First-principles data

GaPoBr (space group Pnnm) by r2SCAN+rVV10 => first-neighbor distance r(Ga–Br) 2.37 Å, first-neighbor distance r(Ga–Po) 2.72 Å
C4H6NiO6 (space group P21/c) by r2SCAN+U+rVV10 => first-neighbor distance r(H–O) 1.00 Å, first-neighbor distance r(H–C) 1.09 Å, first-neighbor distance r(C–O) 1.26 Å, first-neighbor distance r(Ni–O) 2.00 Å
Y6AuBr10 (space group P-1) by r2SCAN+rVV10 => first-neighbor distance r(Y–Au) 2.75 Å, first-neighbor distance r(Y–Br) 2.81 Å
Cm2AuP2O (space group C2/m) by r²SCAN => shortest P–P bond length 2.21 Å, shortest Cm–O bond length 2.33 Å, first-neighbor distance r(Au–P) 2.41 Å
TaRuZn (space group Cmcm) by r²SCAN => shortest Zn–Zn bond length 2.51 Å, first-neighbor distance r(Ru–Zn) 2.61 Å, first-neighbor distance r(Ta–Ru) 2.62 Å
C6H14MgN8O14 (space group P-1) by r2SCAN+rVV10 => first-neighbor distance r(O–H) 0.96 Å, first-neighbor distance r(C–H) 1.08 Å, first-neighbor distance r(O–N) 1.23 Å, first-neighbor distance r(C–N) 1.33 Å, shortest C–C bond length 1.39 Å, first-neighbor distance r(Mg–O) 2.04 Å
ZrZnInGa (space group Pmmm) by r²SCAN => first-neighbor distance r(Zn–In) 2.92 Å, first-neighbor distance r(Zr–Ga) 2.92 Å
Ba4Ag (space group Fdd2) by r²SCAN => first-neighbor distance r(Ba–Ag) 3.31 Å
C14H21BrO3 (space group P21) by r2SCAN+rVV10 => first-neighbor distance r(H–O) 0.97 Å, first-neighbor distance r(C–H) 1.09 Å, first-neighbor distance r(C–O) 1.41 Å, shortest C–C bond length 1.52 Å, first-neighbor distance r(C–Br) 2.01 Å
Sr2BiIn3O8 (space group R3m) by r²SCAN => first-neighbor distance r(Bi–O) 2.14 Å, first-neighbor distance r(In–O) 2.15 Å, first-neighbor distance r(Sr–O) 2.33 Å
K2Zr2O5 (space group Pnna) by r²SCAN => first-neighbor distance r(Zr–O) 2.03 Å, first-neighbor distance r(K–O) 2.56 Å
Ag3Cr2TiSe6 (space group C2/m) by r²SCAN => first-neighbor distance r(Ag–Se) 2.48 Å, first-neighbor distance r(Cr–Se) 2.53 Å, first-neighbor distance r(Ti–Se) 2.58 Å
Ba2AmTaO6 (space group R-3) by r²SCAN => first-neighbor distance r(Ta–O) 2.00 Å, first-neighbor distance r(Am–O) 2.33 Å, first-neighbor distance r(Ba–O) 2.75 Å
MnBr2F8 (space group P-1) by r2SCAN+rVV10 => first-neighbor distance r(Mn–F) 1.77 Å, first-neighbor distance r(Br–F) 1.85 Å
CaLaMn2O6 (space group P21/m) by r2SCAN+U => first-neighbor distance r(Mn–O) 1.93 Å, first-neighbor distance r(Ca–O) 2.38 Å, first-neighbor distance r(La–O) 2.46 Å
Ti4GaC2S (space group P-6m2) by r²SCAN => first-neighbor distance r(Ti–C) 2.12 Å, first-neighbor distance r(Ti–S) 2.49 Å, first-neighbor distance r(Ti–Ga) 2.82 Å
SrCuCrS3 (space group P21/m) by r²SCAN => first-neighbor distance r(Cu–S) 2.28 Å, first-neighbor distance r(Cr–S) 2.41 Å, first-neighbor distance r(Sr–S) 2.98 Å
C16H20Br6N6O2Re (space group P-1) by r2SCAN+rVV10 => first-neighbor distance r(Re–Br) 2.51 Å
ordered CrMnFeGe0.5Si0.5 (space group P-4m2) by r²SCAN => first-neighbor distance r(Cr–Fe) 2.59 Å, first-neighbor distance r(Fe–Si) 2.59 Å, first-neighbor distance r(Cr–Mn) 2.61 Å, first-neighbor distance r(Cr–Ge) 2.64 Å
BaMgAg2In (space group I-4m2) by r²SCAN => first-neighbor distance r(Ag–In) 2.86 Å, first-neighbor distance r(Mg–Ag) 2.86 Å, first-neighbor distance r(Ba–Ag) 3.56 Å
TiCo4Zn (space group F-43m) by r²SCAN => shortest Co–Co bond length 2.34 Å, first-neighbor distance r(Co–Zn) 2.75 Å, first-neighbor distance r(Ti–Co) 2.75 Å
ordered Sr0.2Ca0.8Pd (space group P4/mmm) by r²SCAN => first-neighbor distance r(Ca–Pd) 2.99 Å, first-neighbor distance r(Sr–Pd) 3.22 Å
Y2AsSe (space group R-3m) by r²SCAN => first-neighbor distance r(Y–As) 2.85 Å, first-neighbor distance r(Y–Se) 2.95 Å
La2Pd2GeAs (space group P-6m2) by r²SCAN => first-neighbor distance r(Pd–As) 2.52 Å, first-neighbor distance r(Pd–Ge) 2.52 Å, first-neighbor distance r(La–Pd) 3.26 Å
BaAt2 (space group P-62m) by r2SCAN+rVV10 => first-neighbor distance r(Ba–At) 3.55 Å
Cs4PaO5 (space group I4) by r2SCAN+rVV10 => first-neighbor distance r(Pa–O) 2.08 Å, first-neighbor distance r(Cs–O) 2.94 Å
NiIr (space group I41/amd) by r²SCAN => first-neighbor distance r(Ni–Ir) 2.57 Å
MgSnSe2 (space group R-3m) by r²SCAN => first-neighbor distance r(Mg–Se) 2.79 Å, first-neighbor distance r(Sn–Se) 3.01 Å
Mg5Rh4Pd (space group P4/mmm) by r²SCAN => first-neighbor distance r(Mg–Rh) 2.66 Å, first-neighbor distance r(Mg–Pd) 2.73 Å
Ag3Zn3Al2 (space group C2/m) by r²SCAN => shortest Zn–Zn bond length 2.58 Å, first-neighbor distance r(Ag–Zn) 2.67 Å, first-neighbor distance r(Ag–Al) 2.69 Å
Tl2Pb2O3 (space group C2/c) by r²SCAN => first-neighbor distance r(Pb–O) 2.20 Å, first-neighbor distance r(Tl–O) 2.37 Å
Ni4O(PO4)2 (space group P-1) by r2SCAN+U => first-neighbor distance r(P–O) 1.53 Å, first-neighbor distance r(Ni–O) 1.99 Å